Computed values

Crystal, Symmetry, Functional, Remark, {0001} Wulff area fraction [%]
Y₃GeN₂, "P6₃/mmc, hexagonal", r2SCAN, -, 0.0
beta-diniobium nitride, "P3̄1m, trigonal", r2SCAN, -, 5.6
NiAs-type rhodium monotelluride, -, r2SCAN+rVV10, with most of the surface rearranged, 0.0
NiAs-type scandium monotelluride, "P6₃/mmc, hexagonal", r2SCAN, -, 0.0
Nb₃Se₄, "P6₃/m, hexagonal", r2SCAN, -, 0.0
Ti₄AlN₃, "P6₃/mmc, hexagonal", r2SCAN, -, 12
GaV₃C₂, "P6₃/mmc, hexagonal", r2SCAN, -, 18
La₂KTe₃, "P3̄m1, trigonal", r2SCAN+rVV10, -, 9.6
Pt₆CaB₄, "P3̄m1, trigonal", r2SCAN, -, 3.5
Nb₂CH₂, "P3̄m1, trigonal", r2SCAN, -, 32.3
omega-phase titanium, -, r2SCAN, -, 0.7
In₉Ni₂K, "P6/mmm, hexagonal", r2SCAN+rVV10, -, 4.7